DFT results

tetragonal Sr<sub>3</sub>ZnON<sub>2</sub> in #123 / DFT-r2SCAN / hole mass (in the ab plane) 0.72 m_e / hole mass (along c) 3.5 m_e
C6H12N2O7P2 in P-1 / r2SCAN+rVV10 / hole mass (at 2° from [1−10]) 5.4 m_e / hole mass (at 6° from [110]) 12 m_e / hole mass (at 6° from the normal to the ab plane) 36 m_e
orthorhombic MnSnO<sub>3</sub> in #62 / r2SCAN+U / hole mass (along b) 2.7 m_e / hole mass (along c) 3.5 m_e / hole mass (along a) 6.7 m_e
hexagonal CrMoSe<sub>2</sub>S<sub>2</sub> in #187 / r2SCAN+rVV10 / hole mass (in the ab plane) 1.1 m_e / hole mass (along c) 0.71 m_e